{"compound": "Pd atom adsorbed on the Pd termination of Fe2P-type Pd2Si(11-20)", "system": "ideal cut, lowest-energy termination", "method": "r2SCAN + transition-state theory with r2SCAN vibrations", "remark": "this method missed its lab check on pure metals' adatoms; the vibrations may not be converged with the k-points; this ideal face wouldn't be stable in equilibrium; the crystal distorts easily, so it may depend on the cell; may be far off, as the crystal is nearly unstable; an unusually small prefactor, for which the harmonic approximation is untested", "log10 of the defect diffusion coefficient along [001] in cm²/s at 300 °C": -11.5}
{"compound": "ScAl", "space_group": "Pm-3m, No. 221", "system": "Al(i)", "method": "RPBE + transition-state theory with r2SCAN vibrations", "remark": "the same calculation in r2SCAN missed its lab check on diffusion in compounds", "log₁₀ of the defect's own diffusivity (cm²/s, not multiplied by defect concentration) at 300 °C": -9.0}
{"compound": "Mo5Si3", "space_group": "I4/mcm", "system": "Mo vacancy", "method": "RPBE + transition-state theory with r2SCAN vibrations", "remark": "the same calculation in r2SCAN missed its lab check on diffusion in compounds", "log10(D_defect,c / cm² s⁻¹) at 300 °C": -18.1}
{"compound": "the Si adatom on Si-terminated MnP-type PdSi(100)", "system": "ideal cut", "method": "r2SCAN + transition-state theory with r2SCAN vibrations", "remark": "this method missed its lab check on pure metals' adatoms; a lower path may exist; another, rearranged cut of this plane is lower; this ideal face wouldn't be stable in equilibrium", "log10 of the defect diffusion coefficient along [010] in cm²/s at 300 °C": -6.2}
{"compound": "Zr2Si", "space_group": "I4/mcm", "system": "Zr on Si's site paired with one Si vacancy", "method": "r2SCAN + transition-state theory with r2SCAN vibrations", "remark": "this method missed its lab check on diffusion in compounds", "log10(D_defect,c / cm² s⁻¹) at 300 °C": -20.6}
{"compound": "Al-site vacancy at the Al-terminated surface of the CsCl-type OsAl(100) slab", "system": "ideal cut, lowest-energy termination", "method": "RPBE + transition-state theory with r2SCAN vibrations", "remark": "the same calculation in r2SCAN missed its lab check on pure metals' adatoms; uses lower magnetic states in which it wasn't relaxed", "decimal logarithm of the defect diffusivity in cm²/s at 300 °C": -13.4, "lg(δD) for surface mass transport, δD in cm³/s, T = 100 °C, stoichiometric crystal": -39.5, "lg(δD) for surface mass transport, δD in cm³/s, T = 300 °C, stoichiometric crystal": -28.7, "lg(δD) for surface mass transport, δD in cm³/s, T = 400 °C, stoichiometric crystal": -25.7}
{"compound": "Al3V", "space_group": "I4/mmm, No. 139", "system": "paired Al and V vacancies, D022 structure", "method": "RPBE + transition-state theory with r2SCAN vibrations", "remark": "the same calculation in r2SCAN missed its lab check on diffusion in compounds; a lower path may exist; uses lower magnetic states in which it wasn't relaxed", "log10(D_defect,c / cm² s⁻¹) at 300 °C": -23.0}
{"compound": "Pt2Al3", "space_group": "P-3m1, No. 164", "system": "Pt(i)", "method": "PBEsol + transition-state theory with r2SCAN vibrations", "remark": "the same calculation in r2SCAN missed its lab check on diffusion in compounds; a lower path may exist", "log10(D_defect,c / cm² s⁻¹) at 300 °C": -27.6}
{"compound": "the Sc adatom on Al/Sc-terminated C15 Al2Sc(110)", "system": "ideal cut, lowest-energy termination", "method": "r2SCAN + transition-state theory with r2SCAN vibrations", "remark": "this method missed its lab check on pure metals' adatoms; its lowest form is Sc on Al's site plus Al adatom; a lower path may exist; no saddle was resolved above the path's highest minimum; the saddle point is unconfirmed; uses lower magnetic states in which it wasn't relaxed; this ideal face wouldn't be stable in equilibrium", "log10 of the defect diffusion coefficient in cm²/s at 300 °C perpendicular to [-110]": -19.8, "log10 of the surface mass-transport diffusivity δD (cm³/s) at 100 °C across [-110], stoichiometric crystal": -45.1, "log10 of the surface mass-transport diffusivity δD (cm³/s) at 300 °C across [-110], stoichiometric crystal": -32.3, "log10 of the surface mass-transport diffusivity δD (cm³/s) at 400 °C across [-110], stoichiometric crystal": -28.7}
{"compound": "Al2Y", "space_group": "Fd-3m", "system": "Al vacancy", "method": "RPBE + transition-state theory with r2SCAN vibrations", "remark": "the same calculation in r2SCAN missed its lab check on diffusion in compounds", "log₁₀ of the defect's own diffusivity (cm²/s, not multiplied by defect concentration) at 300 °C": -8.8}
{"compound": "Ir self-adatom on fcc Ir(331)", "system": "ideal cut", "method": "PBEsol + transition-state theory with r2SCAN vibrations", "remark": "the same calculation in r2SCAN missed its lab check", "log10 of the defect diffusion coefficient along [-110] in cm²/s at 300 °C": -13.4, "log10(δD_s / cm³ s⁻¹) at 100 °C along [-110]": -37.6, "log10(δD_s / cm³ s⁻¹) at 300 °C along [-110]": -28.1, "log10(δD_s / cm³ s⁻¹) at 400 °C along [-110]": -25.4}
{"compound": "Al3Li", "space_group": "Pm-3m, No. 221", "system": "V(Li)", "method": "PBEsol + transition-state theory with r2SCAN vibrations", "remark": "the same calculation in r2SCAN missed its lab check on diffusion in compounds; a lower path may exist", "log₁₀ of the defect's own diffusivity (cm²/s, not multiplied by defect concentration) at 300 °C": -10.8}
{"compound": "Ni-site vacancy at the Al-terminated surface of the CsCl-type NiAl(111) slab", "system": "ideal cut, lowest-energy termination", "method": "r2SCAN + transition-state theory with r2SCAN vibrations", "remark": "this method missed its lab check on pure metals' adatoms; this ideal face wouldn't be stable in equilibrium", "decimal logarithm of the defect diffusivity in cm²/s at 300 °C": -18.5, "lg(δD) for surface mass transport, δD in cm³/s, T = 100 °C, stoichiometric crystal": -49.8, "lg(δD) for surface mass transport, δD in cm³/s, T = 300 °C, stoichiometric crystal": -35.2, "lg(δD) for surface mass transport, δD in cm³/s, T = 400 °C, stoichiometric crystal": -31.2}
{"compound": "V_Ti on the Si/Ti-terminated (010) surface of FeB-type TiSi", "system": "ideal cut", "method": "RPBE + transition-state theory with r2SCAN vibrations", "remark": "the same calculation in r2SCAN missed its lab check on pure metals' adatoms; uses lower magnetic states in which it wasn't relaxed; this ideal face wouldn't be stable in equilibrium", "log10 of the defect diffusion coefficient along [001] in cm²/s at 300 °C": -15.3, "log10 of the surface mass-transport diffusivity δD (cm³/s) at 100 °C along [001], stoichiometric crystal": -36.3, "log10 of the surface mass-transport diffusivity δD (cm³/s) at 300 °C along [001], stoichiometric crystal": -26.6, "log10 of the surface mass-transport diffusivity δD (cm³/s) at 400 °C along [001], stoichiometric crystal": -24.0}
{"compound": "Ru2Al3", "space_group": "I4/mmm, No. 139", "system": "Al(i)", "method": "PBEsol + transition-state theory with r2SCAN vibrations", "remark": "the same calculation in r2SCAN missed its lab check on diffusion in compounds; a lower path may exist; uses lower magnetic states in which it wasn't relaxed", "log10(D_defect,c / cm² s⁻¹) at 300 °C": -17.8}
{"compound": "adsorbed Ta atom on the Si termination of C40 TaSi2(10-11)", "system": "top atoms shifted to the lowest form found in the cut's own cell", "method": "RPBE + transition-state theory with r2SCAN vibrations", "remark": "the same calculation in r2SCAN missed its lab check on pure metals' adatoms; its lowest form is Ta on Si's site plus Si adatom; a lower path may exist", "log10 of the defect diffusion coefficient along [010] in cm²/s at 300 °C": -15.7, "log10 of the surface mass-transport diffusivity δD (cm³/s) at 100 °C along [010], stoichiometric crystal": -49.3, "log10 of the surface mass-transport diffusivity δD (cm³/s) at 300 °C along [010], stoichiometric crystal": -35.9, "log10 of the surface mass-transport diffusivity δD (cm³/s) at 400 °C along [010], stoichiometric crystal": -32.1}
{"compound": "AuAl", "space_group": "P21/m, No. 11", "system": "V(Al), cell with β = 92°", "method": "RPBE + transition-state theory with r2SCAN vibrations", "remark": "the same calculation in r2SCAN missed its lab check on diffusion in compounds; the path runs obliquely to this direction", "log10 of the defect's own diffusion coefficient in cm²/s at 300 °C across (001)": -8.2}
{"compound": "Ni vacancy on Ni/Si-terminated δ-Ni2Si(001)", "system": "ideal cut, lowest-energy termination", "method": "RPBE + transition-state theory with r2SCAN vibrations", "remark": "the same calculation in r2SCAN missed its lab check on pure metals' adatoms; a lower path may exist; a lower form of the defect may exist; this ideal face wouldn't be stable in equilibrium", "log10 of the defect diffusion coefficient in cm²/s at 300 °C perpendicular to [010]": -12.4, "log10 of the surface mass-transport diffusivity δD (cm³/s) at 100 °C across [010], stoichiometric crystal": -33.6, "log10 of the surface mass-transport diffusivity δD (cm³/s) at 300 °C across [010], stoichiometric crystal": -24.6, "log10 of the surface mass-transport diffusivity δD (cm³/s) at 400 °C across [010], stoichiometric crystal": -22.1}
{"compound": "Al5W", "space_group": "P6322, No. 182", "system": "aluminum–tungsten divacancy", "method": "r2SCAN + transition-state theory with r2SCAN vibrations", "remark": "this method missed its lab check on diffusion in compounds; a lower path may exist; uses lower magnetic states in which it wasn't relaxed", "base-10 logarithm of the point-defect diffusivity (cm²/s) at 300 °C for migration within the basal plane": -34.4}
{"compound": "IrSi", "space_group": "Pnma, No. 62", "system": "V(Si)", "method": "PBEsol + transition-state theory with r2SCAN vibrations", "remark": "the same calculation in r2SCAN missed its lab check on diffusion in compounds; the perfect crystal would probably distort at 0 K; a lower path may exist; the crystal distorts easily, so it may depend on the cell; an unusually small prefactor, for which the harmonic approximation is untested", "log10 D_d ∥ a (defect diffusivity in cm²/s, T = 300 °C)": -16.8}
{"compound": "Cu3Al", "space_group": "Pmmn, No. 59", "system": "Cu(i), with the a axis shorter than b", "method": "PBEsol + transition-state theory with r2SCAN vibrations", "remark": "the same calculation in r2SCAN missed its lab check on diffusion in compounds", "log10(D_defect,c / cm² s⁻¹) at 300 °C": -3.4}
{"compound": "rhodium adatom on the Si termination of MnP-type RhSi(001)", "system": "ideal cut, lowest-energy termination", "method": "PBEsol + transition-state theory with r2SCAN vibrations", "remark": "the same calculation in r2SCAN missed its lab check on pure metals' adatoms; its lowest form is Si vacancy plus Si adatom plus Rh adatom; a lower path may exist; may depend on the cell's size; this ideal face wouldn't be stable in equilibrium", "log10 of the defect diffusion coefficient in cm²/s at 300 °C perpendicular to [010]": -17.7, "log10 of the surface mass-transport diffusivity δD (cm³/s) at 100 °C across [010], stoichiometric crystal": -39.8, "log10 of the surface mass-transport diffusivity δD (cm³/s) at 300 °C across [010], stoichiometric crystal": -29.5, "log10 of the surface mass-transport diffusivity δD (cm³/s) at 400 °C across [010], stoichiometric crystal": -26.7}
{"compound": "Al2Ca", "space_group": "Fd-3m, No. 227", "system": "Ca(i)", "method": "r2SCAN + transition-state theory with r2SCAN vibrations", "remark": "this method missed its lab check on diffusion in compounds; its lowest form is Ca on Al's site plus Al interstitial; a lower path may exist", "log₁₀ of the defect's own diffusivity (cm²/s, not multiplied by defect concentration) at 300 °C": -11.6}
{"compound": "vacancy left by a missing Lu atom in the Lu-terminated (100) surface of C15 Al2Lu", "system": "ideal cut, lowest-energy termination", "method": "RPBE + transition-state theory with r2SCAN vibrations", "remark": "the same calculation in r2SCAN missed its lab check on pure metals' adatoms; a lower path may exist; this ideal face wouldn't be stable in equilibrium", "log10 of the defect diffusion coefficient in cm²/s at 300 °C along the faster of two orthogonal surface directions": -18.3}